Simulation summary

We ran r2SCAN on BaLaZn₄ (Imm2) and found that its plasma frequency ω_p is 3.19 eV, its square root of the mean-square Fermi velocity is 3.66 ×10⁵ m/s, its product of electrical resistivity ρ and carrier mean free path λ is 20.2 ×10⁻¹⁶ Ω m², its minimum plasma frequency is 2.80 eV, its largest intraband plasma frequency is 3.64 eV and its ρλ along the most favorable axis is 16.5 ×10⁻¹⁶ Ω m².
When Mn₃Fe (Cmcm) is calculated with r2SCAN, the plasma frequency ω_p is 3.01 eV, the square root of the mean-square Fermi velocity is 2.74 ×10⁵ m/s, the product of electrical resistivity ρ and carrier mean free path λ is 17.1 ×10⁻¹⁶ Ω m², the minimum plasma frequency is 2.43 eV, the largest intraband plasma frequency is 3.84 eV and the ρλ along the most favorable axis is 11.1 ×10⁻¹⁶ Ω m².
When LiCu₂MnCl₆ (C2/c) is calculated with r2SCAN+U, the plasma frequency ω_p is 0.67 eV, the square root of the mean-square Fermi velocity is 1.47 ×10⁵ m/s, the product of electrical resistivity ρ and carrier mean free path λ is 180 ×10⁻¹⁶ Ω m², the minimum plasma frequency is 0.16 eV, the largest intraband plasma frequency is 1.13 eV and the ρλ along the most favorable axis is 64.6 ×10⁻¹⁶ Ω m².
We ran r2SCAN on CaAgZn (Pnma) and found that its plasma frequency ω_p is 5.09 eV, its square root of the mean-square Fermi velocity is 6.22 ×10⁵ m/s, its product of electrical resistivity ρ and carrier mean free path λ is 12.8 ×10⁻¹⁶ Ω m², its minimum plasma frequency is 4.43 eV, its largest intraband plasma frequency is 5.90 eV and its ρλ along the most favorable axis is 9.74 ×10⁻¹⁶ Ω m².
When Ba₅Pd₆Ge₆ (Im3̄m) is calculated with r2SCAN, the plasma frequency ω_p is 3.31 eV, the square root of the mean-square Fermi velocity is 4.95 ×10⁵ m/s and the product of electrical resistivity ρ and carrier mean free path λ is 24.6 ×10⁻¹⁶ Ω m².
We ran r2SCAN on La₄Ru₂Ag₅ (P2/m) and found that its plasma frequency ω_p is 2.68 eV, its square root of the mean-square Fermi velocity is 3.64 ×10⁵ m/s, its product of electrical resistivity ρ and carrier mean free path λ is 26.6 ×10⁻¹⁶ Ω m², its minimum plasma frequency is 2.36 eV, its largest intraband plasma frequency is 2.97 eV and its ρλ along the most favorable axis is 23.2 ×10⁻¹⁶ Ω m².
We ran r2SCAN on Mg₃Ag₄Zn₂ (C2/m) and found that its plasma frequency ω_p is 7.82 eV, its square root of the mean-square Fermi velocity is 12.7 ×10⁵ m/s, its product of electrical resistivity ρ and carrier mean free path λ is 10.6 ×10⁻¹⁶ Ω m², its minimum plasma frequency is 7.07 eV, its largest intraband plasma frequency is 8.17 eV and its ρλ along the most favorable axis is 9.88 ×10⁻¹⁶ Ω m².
When Ca3Pd20Si6 (Fm-3m) is calculated with r2SCAN, the plasma frequency ω_p is 3.11 eV, the square root of the mean-square Fermi velocity is 3.90 ×10⁵ m/s and the product of electrical resistivity ρ and carrier mean free path λ is 21.1 ×10⁻¹⁶ Ω m².
We ran r2SCAN on La₃Cu₂Zn (P4/mmm) and found that its plasma frequency ω_p is 4.55 eV, its square root of the mean-square Fermi velocity is 4.80 ×10⁵ m/s, its product of electrical resistivity ρ and carrier mean free path λ is 13.0 ×10⁻¹⁶ Ω m², its minimum plasma frequency is 4.12 eV, its largest intraband plasma frequency is 4.75 eV and its ρλ along the most favorable axis is 12.0 ×10⁻¹⁶ Ω m².
When Ca3AuGa3 (C2/m) is calculated with r2SCAN, the plasma frequency ω_p is 3.11 eV, the square root of the mean-square Fermi velocity is 3.61 ×10⁵ m/s, the product of electrical resistivity ρ and carrier mean free path λ is 19.9 ×10⁻¹⁶ Ω m², the minimum plasma frequency is 2.43 eV, the largest intraband plasma frequency is 3.94 eV and the ρλ along the most favorable axis is 13.4 ×10⁻¹⁶ Ω m².
We ran r2SCAN on LaAl₂Ge₂ (I4/mmm) and found that its plasma frequency ω_p is 4.89 eV, its square root of the mean-square Fermi velocity is 7.07 ×10⁵ m/s, its product of electrical resistivity ρ and carrier mean free path λ is 15.2 ×10⁻¹⁶ Ω m², its minimum plasma frequency is 4.08 eV, its largest intraband plasma frequency is 6.20 eV and its ρλ along the most favorable axis is 9.90 ×10⁻¹⁶ Ω m².
When EuPdAl4Si2 (P4/mmm) is calculated with r2SCAN, the plasma frequency ω_p is 3.52 eV, the square root of the mean-square Fermi velocity is 5.76 ×10⁵ m/s, the product of electrical resistivity ρ and carrier mean free path λ is 25.8 ×10⁻¹⁶ Ω m², the minimum plasma frequency is 2.86 eV, the largest intraband plasma frequency is 3.81 eV and the ρλ along the most favorable axis is 22.8 ×10⁻¹⁶ Ω m².
We ran r2SCAN on Mn₂RuZnN (P4/mmm) and found that its plasma frequency ω_p is 3.18 eV, its square root of the mean-square Fermi velocity is 2.79 ×10⁵ m/s, its product of electrical resistivity ρ and carrier mean free path λ is 14.6 ×10⁻¹⁶ Ω m², its minimum plasma frequency is 2.87 eV, its largest intraband plasma frequency is 3.71 eV and its ρλ along the most favorable axis is 11.7 ×10⁻¹⁶ Ω m².
We ran r2SCAN on Pd₅As (C2/m) and found that its plasma frequency ω_p is 3.54 eV, its square root of the mean-square Fermi velocity is 3.85 ×10⁵ m/s, its product of electrical resistivity ρ and carrier mean free path λ is 15.9 ×10⁻¹⁶ Ω m², its minimum plasma frequency is 3.39 eV, its largest intraband plasma frequency is 3.72 eV and its ρλ along the most favorable axis is 14.5 ×10⁻¹⁶ Ω m².
We ran r2SCAN on Y2ScSn2 (P4/mbm) and found that its plasma frequency ω_p is 2.62 eV, its square root of the mean-square Fermi velocity is 3.05 ×10⁵ m/s, its product of electrical resistivity ρ and carrier mean free path λ is 23.9 ×10⁻¹⁶ Ω m², its minimum plasma frequency is 1.69 eV, its largest intraband plasma frequency is 2.98 eV and its ρλ along the most favorable axis is 18.8 ×10⁻¹⁶ Ω m².
When HfZr₃O (Pm3̄m) is calculated with r2SCAN, the plasma frequency ω_p is 4.63 eV, the square root of the mean-square Fermi velocity is 4.75 ×10⁵ m/s and the product of electrical resistivity ρ and carrier mean free path λ is 11.2 ×10⁻¹⁶ Ω m².
When Y₆FeGe₂ (P6̄2m) is calculated with r2SCAN, the plasma frequency ω_p is 1.59 eV, the square root of the mean-square Fermi velocity is 2.31 ×10⁵ m/s, the product of electrical resistivity ρ and carrier mean free path λ is 47.4 ×10⁻¹⁶ Ω m², the minimum plasma frequency is 1.46 eV, the largest intraband plasma frequency is 1.82 eV and the ρλ along the most favorable axis is 37.5 ×10⁻¹⁶ Ω m².
When Ni6GeS2 (I4mm) is calculated with r2SCAN, the plasma frequency ω_p is 2.23 eV, the square root of the mean-square Fermi velocity is 2.16 ×10⁵ m/s, the product of electrical resistivity ρ and carrier mean free path λ is 24.1 ×10⁻¹⁶ Ω m², the minimum plasma frequency is 0.87 eV, the largest intraband plasma frequency is 2.66 eV and the ρλ along the most favorable axis is 17.1 ×10⁻¹⁶ Ω m².
When Sc₃Hf₂Si₄ (P4₁2₁2) is calculated with r2SCAN, the plasma frequency ω_p is 1.64 eV, the square root of the mean-square Fermi velocity is 1.77 ×10⁵ m/s, the product of electrical resistivity ρ and carrier mean free path λ is 34.7 ×10⁻¹⁶ Ω m², the minimum plasma frequency is 0.91 eV, the largest intraband plasma frequency is 1.90 eV and the ρλ along the most favorable axis is 26.3 ×10⁻¹⁶ Ω m².
When Sr₂CuAu₄Sn₃ (P4̄m2) is calculated with r2SCAN, the plasma frequency ω_p is 4.51 eV, the square root of the mean-square Fermi velocity is 7.33 ×10⁵ m/s, the product of electrical resistivity ρ and carrier mean free path λ is 18.6 ×10⁻¹⁶ Ω m², the minimum plasma frequency is 3.53 eV, the largest intraband plasma frequency is 4.93 eV and the ρλ along the most favorable axis is 15.2 ×10⁻¹⁶ Ω m².
We ran r2SCAN on Ti₄CuAuN₂ (P6̄m2) and found that its plasma frequency ω_p is 2.76 eV, its square root of the mean-square Fermi velocity is 3.24 ×10⁵ m/s, its product of electrical resistivity ρ and carrier mean free path λ is 22.6 ×10⁻¹⁶ Ω m², its minimum plasma frequency is 1.62 eV, its largest intraband plasma frequency is 3.18 eV and its ρλ along the most favorable axis is 17.8 ×10⁻¹⁶ Ω m².
We ran r2SCAN on Pt₁₂In₃Ge (P4/mmm) and found that its plasma frequency ω_p is 3.46 eV, its square root of the mean-square Fermi velocity is 3.22 ×10⁵ m/s, its product of electrical resistivity ρ and carrier mean free path λ is 14.4 ×10⁻¹⁶ Ω m², its minimum plasma frequency is 3.03 eV, its largest intraband plasma frequency is 3.65 eV and its ρλ along the most favorable axis is 13.1 ×10⁻¹⁶ Ω m².
When SrRhSn4 (Cmcm) is calculated with r2SCAN, the plasma frequency ω_p is 4.47 eV, the square root of the mean-square Fermi velocity is 7.03 ×10⁵ m/s, the product of electrical resistivity ρ and carrier mean free path λ is 18.4 ×10⁻¹⁶ Ω m², the minimum plasma frequency is 3.79 eV, the largest intraband plasma frequency is 4.82 eV and the ρλ along the most favorable axis is 15.6 ×10⁻¹⁶ Ω m².
We ran r2SCAN on MnFeGe (Pnma) and found that its plasma frequency ω_p is 3.79 eV, its square root of the mean-square Fermi velocity is 4.96 ×10⁵ m/s, its product of electrical resistivity ρ and carrier mean free path λ is 19.1 ×10⁻¹⁶ Ω m², its minimum plasma frequency is 3.44 eV, its largest intraband plasma frequency is 4.02 eV and its ρλ along the most favorable axis is 17.0 ×10⁻¹⁶ Ω m².